First-principles data

| Compound | Space group | Method | Result |
|---|---|---|---|
| Pb3Zr2SnO9 | P3m1 | SevenNet-0+D3(BJ) (machine-learned potential) | C44 22.50 GPa; VRH Poisson's ratio 0.351; speed of sound (longitudinal, polycrystalline) 4.725 km s⁻¹; S-wave velocity of the polycrystalline material 2.264 km s⁻¹; elastic Debye temperature θD 310.1 K |
| rhombohedral F3LiNa2O3W | #146 | PBEsol | C44 24.84 GPa; highest Γ-point phonon frequency of the simulation cell 921.4 cm⁻¹; VRH Poisson's ratio 0.281; speed of sound (longitudinal, polycrystalline) 4.297 km s⁻¹; S-wave velocity of the polycrystalline material 2.371 km s⁻¹; elastic Debye temperature θD 339.2 K |